Calculated properties

Crystal; Space group; Case; Functional; Remark; Average volume per atom [Å^3/atom]
In2AlPAs2; P3m1; at 6 GPa; r2SCAN; -; 23.7
Al2Cr3C2; Cmmm; -; PBEsol; not the ground state; 10.7